Simulation summary

Sc$_2$Pt$_5$Ge (Pbam), Au-for-Pt substitution (site 2 of 3), 5% Au doping; r2SCAN+D3(BJ)-ATM; DOS within ~0.4 eV of E$_F$ 0.443 states/eV per atom
LaPdAuAg (R3m); PET-OMat-S (machine-learned potential); K$_0$ 74 GPa
CdZn2Te3 (P3m1); DFT-HSE06; computed maximum gap around the Fermi energy 1.718 eV; computed energy gap between occupied and unoccupied states 1.718 eV
Sc$_3$Ir$_2$Ni (P4/mmm); LDA (VWN); DOS within ~0.2 eV of E$_F$ 0.443 states/eV per atom
Ta$_4$Ru$_5$Zn (P4/mmm), (110) face, thickness t = 4.5 Å; DFT-HSE06; computed energy band gap 0.00 eV
dipotassium hexabromoosmate (C2/m), (001) face, thickness t = 17.8 Å; DFT-HSE06; average nearest-neighbor distance 2.689 Å; distance between the top and bottom atomic planes of the slab 15.73 Å; minimum interatomic distance 2.443 Å
FeRh$_2$Al$_8$ (Immm), (001) face, thickness t = 5.3 Å; r2SCAN+rVV10 (remark: not the ground state); work function φ 4.41 eV
Ca4AuSnN2 (Amm2), (110) surface, 7.1 Å film; DFT-HSE06; computed energy band gap 0.00 eV